Relaxed structures from a DFT study of MgCp2 adsorbed on bare Ge(100), with buckled dimers (p(2×2))

They can include metastable forms and reference structures, such as a clean host or a free molecule. Learned potentials proposed many of the starting structures, and made any amorphous part.

A slab (C10Ge56H26Mg), relaxed in r2SCAN+rVV10 with the first 32 atoms held:
93
Lattice="11.3135 0 0 0 11.3135 0 0 0 31" pbc="T T F"
H 3.683 0.842 5.007
H 9.322 0.855 5
H 4.815 1.974 5.007
H 10.459 1.992 5
H 0.855 3.665 5
H 6.498 3.683 5.007
H 1.992 4.802 5
H 7.63 4.815 5.007
H 3.665 6.511 5
H 9.34 6.498 5.007
H 4.802 7.649 5
H 10.472 7.63 5.007
H 0.842 9.34 5.007
H 6.511 9.322 5
H 1.974 10.472 5.007
H 7.649 10.459 5
Ge 2.828 0 5.938
Ge 8.485 0 5.938
Ge 0 2.828 5.938
Ge 5.657 2.828 5.938
Ge 2.828 5.657 5.938
Ge 8.485 5.657 5.938
Ge 0 8.485 5.938
Ge 5.657 8.485 5.938
Ge 1.414 1.414 7.353
Ge 7.071 1.414 7.353
Ge 4.243 4.243 7.353
Ge 9.899 4.243 7.353
Ge 1.414 7.071 7.353
Ge 7.071 7.071 7.353
Ge 4.243 9.899 7.353
Ge 9.899 9.899 7.353
Ge 11.301 0.007 8.761
Ge 8.529 2.786 8.757
Ge 2.796 2.861 8.758
Ge 0.007 5.649 8.759
Ge 5.65 5.669 8.762
Ge 2.87 8.443 8.757
Ge 8.434 8.536 8.761
Ge 5.667 11.303 8.763
Ge 4.228 1.43 10.092
Ge 7.091 4.218 10.078
Ge 9.873 7.098 10.073
Ge 1.438 9.882 10.078
Ge 1.401 4.256 10.245
Ge 9.906 1.386 10.263
Ge 4.272 7.065 10.261
Ge 7.048 9.923 10.278
Ge 5.701 2.799 11.462
Ge 8.487 5.659 11.457
Ge -0.001 8.484 11.458
Ge 2.857 11.274 11.461
Ge 8.472 0.012 11.749
Ge 0.003 2.824 11.696
Ge 2.835 5.655 11.693
Ge 5.646 8.499 11.747
Ge 1.536 1.389 13.002
Ge 4.267 4.119 12.997
Ge 9.767 4.218 13.034
Ge 1.442 7.204 13.033
Ge 7.059 1.559 13.09
Ge 7.231 7.106 13.059
Ge 9.865 9.739 13.06
Ge 4.099 9.913 13.084
Ge 6.393 4.959 13.847
Ge 0.7 10.572 13.849
Ge 10.629 6.345 13.852
Ge 5.077 0.579 14.212
Ge 3.323 2.333 14.397
Ge 8.084 3.272 14.631
Ge 2.393 8.885 14.629
Ge 8.932 8.039 14.675
H 6.243 10.651 16.055
C 5.511 0.121 16.25
H 2.146 5.766 16.164
H 0.141 3.975 16.29
H 6.881 1.86 16.689
H 3.684 10.188 16.702
C 5.95 1.352 16.895
Mg 2.959 2.873 16.879
C 1.987 5.04 16.95
C 4.255 11.083 16.903
C 0.932 4.101 17.017
C 3.941 0.746 17.816
C 5.002 1.738 17.811
C 2.813 4.858 18.089
C 1.099 3.334 18.199
H 3.685 5.444 18.34
H 3.092 0.727 18.491
H 0.436 2.557 18.55
H 5.083 2.585 18.482
C 2.26 3.807 18.867
H 2.636 3.452 19.816
